DFT results

rearranged form of bare monoclinic HfO2(001), then modified (added HCl: 5.7 per nm²), recoil ejection of HfCl from the surface, HfCl given 15.44 eV along the outward surface normal as one unit, bound by 5 Hf-O and 1 Hf-Cl bonds, Hf 2.21 Å beneath the top atom, 1.06 nm² cell, T = 0 K, one MD run, leaving fragment counted as the kicked atoms and any ligands that stayed on them, without those that detached / r²SCAN molecular dynamics (remark: may be off, as the trajectory didn't conserve energy well) / M_frag (atomic spheres) at 14.8 fs: 0.00 μ_B / M_frag (atomic spheres) at 29.8 fs: 0.00 μ_B / M_frag (atomic spheres) at 46.3 fs: 0.00 μ_B / M_frag (atomic spheres) at 65.8 fs: 0.00 μ_B / M_frag (atomic spheres) at 89.49 fs: 0.00 μ_B / M_frag (atomic spheres) at 117.97 fs: 0.00 μ_B
initially clean Al(100) surface with F at a coverage of 9.4 × 10¹⁴ cm⁻², recoil ejection of AlF from the surface, AlF launched outward along the surface normal with 10.63 eV, all its atoms at one velocity, 4 Al-F surface bonds, Al 2.09 Å below the highest atom, 1.27 nm² cell at 0 K, single run, the outgoing fragment being the kicked atoms with any ligands still hanging on, minus any that broke away / r²SCAN molecular dynamics (remark: may be off, as the trajectory didn't conserve energy well) / M_frag (atomic spheres) at 8.11 fs: 0.00 μ_B / M_frag (atomic spheres) at 16.87 fs: 0.00 μ_B / M_frag (atomic spheres) at 27.41 fs: 0.32 μ_B / M_frag (atomic spheres) at 40.27 fs: 0.32 μ_B / M_frag (atomic spheres) at 56.7 fs: 0.31 μ_B / M_frag (atomic spheres) at 73.41 fs: 0.32 μ_B
fluorinated rutile GeO2(110), with 5.6 terminal F and 5.6 bridging F per nm², recoil ejection of GeF from the surface, outward-normal kick to the whole GeF group incl. shared ligands, 4 Ge-O, 1 Ge-F and 1 F-Ge bonds to the surface, Ge 1.96 Å below the highest atom, 1.07 nm² cell, 0 K, one trajectory, 18.0 eV recoil, departing fragment = kicked atoms plus ligands that stayed on them, minus any that broke away / r²SCAN molecular dynamics / M_frag (atomic spheres) at 8.77 fs: 0.00 μ_B / M_frag (atomic spheres) at 18.69 fs: 0.00 μ_B / M_frag (atomic spheres) at 30.06 fs: 0.00 μ_B / M_frag (atomic spheres) at 42.26 fs: 0.00 μ_B / M_frag (atomic spheres) at 57.77 fs: 0.02 μ_B / M_frag (atomic spheres) at 79.45 fs: 0.02 μ_B
fluorinated α-Al2O3(0001), with 15.3 bridging F per nm², then modified (O replaced by 2 F: 2.9 per nm²), recoil ejection of AlF from the surface, AlF launched outward along the surface normal with 6.767 eV, all its atoms at one velocity, 5 Al-F surface bonds, Al 1.35 Å below the highest atom, 1.37 nm² cell at 0 K, single run, the outgoing fragment being the kicked atoms with any ligands still hanging on, minus any that broke away / r²SCAN molecular dynamics (remark: may be off, as the trajectory didn't conserve energy well) / M_frag (atomic spheres) at 9.86 fs: 0.00 μ_B / M_frag (atomic spheres) at 23.16 fs: 0.00 μ_B / M_frag (atomic spheres) at 38.45 fs: 0.00 μ_B / M_frag (atomic spheres) at 65.38 fs: 0.00 μ_B / M_frag (atomic spheres) at 101.28 fs: 0.00 μ_B / M_frag (atomic spheres) at 128.28 fs: 0.00 μ_B
clean amorphous InGaZnO4 after addition of HCl at 6.0 nm⁻², recoil ejection of ZnCl from the surface, ZnCl given 4.814 eV along the outward surface normal as one unit, bound by 1 Zn-O and 2 Zn-Cl bonds, Zn 1.76 Å beneath the top atom, 1.16 nm² cell, T = 0 K, one MD run, leaving fragment counted as the kicked atoms and any ligands that stayed on them, without those that detached / r²SCAN molecular dynamics (remark: may be off, as the trajectory didn't conserve energy well; a learned potential made the glass) / M_frag (atomic spheres) at 181.3 fs: 0.00 μ_B / M_frag (atomic spheres) at 245.8 fs: 0.00 μ_B